Simulation summary

polar o-HfO2 co-doped on the cation sublattice with Sr (3.12%) and Mo (3.12%), stress-free, one quasi-random Hf30SrMoO64 cell, lowest unconstrained path found for polarization reversal in 32 formula units
functional: HSE06 on r²SCAN+rVV10 geometries
computed band gap (at the transition state): 3.7 eV

tetragonal (P42/nmc) HfO2 with Ba on 6.25% of the cation sites and compensating vacancies on 3.12% of the O sites, clamped to the polar phase's (001) plane at -2% biaxial strain, in its own lowest orientation, one quasi-random Hf30Ba2O62 cell
functional: HSE06 on r²SCAN+rVV10 geometries
remark: not checked against measurements; the tetragonal cell is distorted, and is tetragonal only on average
computed band gap (counting any defect levels): 5.8 eV

wurtzite Zn0.67Mg0.33O with Y on 12.5% of the cation sites and compensating vacancies on 6.25% of the cation sites, stress-free, one quasi-random Zn23Mg16Y6O48 cell
functional: HSE06 on r²SCAN+rVV10 geometries
remark: this method missed its lab check
computed band gap (counting any defect levels): 3.4 eV

bilayer of MoSiGeN4 (N-Si-N-Mo-N-Ge-N from the bottom) on MoSi2N4 in AbBcBbA CaAbAaC stacking, sites lettered from the bottom, anions in capitals, strained to a common lattice
functional: HSE06 on r²SCAN+rVV10 geometries
remark: not checked against measurements
computed band gap: 2.0 eV

polar o-phase of Hf0.5Zr0.5O2 (Pca2_1) with Si substituting 6.25% of the cations and 1.56% of the O sites left vacant without charge compensation, stress-free, one quasi-random Hf15Zr15Si2O63 cell, uniform polarization reversal with the polar and spacer layers swapping roles
functional: HSE06 on r²SCAN+rVV10 geometries
computed band gap (at the transition state): 2.2 eV

cation–anion codoped Pca2₁ Hf0.5Zr0.5O2 (Y on 6.25% of cation sites, H on 3.12% of anion sites), stress-free, one quasi-random Hf15Zr15Y2O62H2 cell, uniform polarization reversal with oxygen crossing the cation planes, through Pbcm
functional: HSE06 on r²SCAN+rVV10 geometries
computed band gap (at the transition state): 5.8 eV

(Mg, Hf) co-doped layered hexagonal AlN with 8.33% Mg and 8.33% Hf on the cation sites, layers held flat, clamped to the wurtzite phase's (0001) plane at -2% biaxial strain, one quasi-random Al40Mg4Hf4N48 cell
functional: HSE06 on r²SCAN+rVV10 geometries
remark: this method missed its lab check
computed band gap (counting any defect levels): 3.1 eV

strontium-doped ZrO2 in the polar Pca2_1 phase, Sr on 6.25% of cation sites with compensating V_O on 3.12% of O sites, (111) film at -2% biaxial strain, one quasi-random Zr30Sr2O62 cell, lowest unconstrained path found for polarization reversal in 32 formula units
functional: HSE06 on r²SCAN+rVV10 geometries
computed band gap (at the transition state): 5.1 eV

Sr-doped m-Hf0.5Zr0.5O2 (space group P21/c), 3.12 cat.% Sr, with 1.56% compensating and 1.56% uncompensated vacancies on the O sites, stress-free, one quasi-random Zr16Hf15SrO62 cell
functional: DFT-HSE06
remark: not checked against measurements
computed band gap (counting any defect levels): 2.0 eV

bilayer of PtSSe (Se-Pt-S from the bottom) on PtS2 in AbC AcB stacking, sites lettered from the bottom, anions in capitals, strained to a common lattice
functional: rev-vdW-DF2 with spin-orbit coupling
remark: not checked against measurements
computed band gap: 0.9 eV

non-polar orthorhombic Hf0.75Zr0.25O2 (space group Pbcn) doped with 12.5 cat.% Ga and charge-balanced by oxygen vacancies on 3.12% of oxygen sites, stress-free, one quasi-random Hf21Zr7Ga4O62 cell
functional: DFT-r2SCAN
remark: not checked against measurements
computed band gap (counting any defect levels): 4.3 eV

antipolar orthorhombic (Pbca) ZrO2 with Ba on 6.25% of the cation sites and W on 6.25% of the cation sites, stress-free, one quasi-random Zr28Ba2W2O64 cell
functional: DFT-r2SCAN
remark: not checked against measurements
computed band gap (counting any defect levels): 2.5 eV